Calculated properties

r²SCAN predicts that Ti₃SiN₂ (#194) has a shear modulus of 138 GPa and a Young's modulus of 342 GPa.